Compound	Symmetry	System	Functional	Result
InGa2AlSb4	No. 160	uniaxial strain ε = -3% along [11-20]	LDA	strain energy 6.778 meV per atom; uniaxial stress (tension positive) -2.525 GPa
Al2CS	P3m1	-	PET-OMat-S (machine-learned potential)	V/N 15.7 Å³ per atom